DFT results

- FeSn3Te (Pm-3m): r²SCAN+rVV10 formation enthalpy 0.07 eV atom⁻¹